DFT results

According to PBEsol on r²SCAN+rVV10 geometries, a shorted capacitor of wurtzite AlN (0001) between Ti-ended TiN(111) electrodes (8 cation planes thick, rock-salt TiN strained to fit the film, abrupt single-domain model, with 1 N added for each outermost cation at its top interface) (remark: not checked against measurements; an electrode reconstructed) has a difference between the polarities in the two interfaces' mean electron barrier (polarized up minus down) of -0.50 eV and an energy difference between the polarities (polarized up minus down) of -4.40 J/m². At the RPBE on r²SCAN+rVV10 geometries level, (111)-oriented polar orthorhombic HfO2 (space group Pca2_1) between short-circuited (0001)-oriented ruthenium electrodes (6 cation planes thick, hcp Ru strained to fit the film, abrupt single-domain model, polarization counted from cubic fluorite, with 1/2 N added for each outermost cation at its top interface) (remark: not checked against measurements) shows a difference between the polarities in the two interfaces' mean electron barrier (polarized up minus down) of -0.05 eV and an energy difference between the polarities (polarized up minus down) of -0.36 J/m². At the r²SCAN+rVV10 level, a shorted capacitor of wurtzite Al0.67Sc0.33N (0001) between Ti-ended TiN(111) electrodes (8 cation planes thick, ordered alloy with zigzag chains of the rarer cation, rock-salt TiN strained to fit the film, single domain, with Si in place of all the outermost cations at its top interface) (remark: not checked against measurements; the electrode is strained by up to 5.6%; an interface reacted; carriers spilled into the film in r2SCAN+rVV10, so barriers and fields reflect a pinned band edge, not the interface) shows a difference between the polarities in the two interfaces' mean electron barrier (polarized up minus down) of 0.55 eV and a voltage on the top electrode that makes both polarities equally stable (to first order) of 0.47 V.